Calculated properties

Fm-3m Rh(100) on P21/c HfO2(10-1) / r²SCAN+rVV10 with HSE06 band edges (remark: this method failed a lab check: a barrier's change between two metals on one substrate) / Schottky barrier Φn 2.56 eV / Schottky barrier Φp 3.10 eV
Ca2Ge(100) covered by Pb(110), lattice match 2 / r²SCAN+rVV10 (remark: this method failed a lab check: work of separation) / interfacial work of separation 1.27 J/m2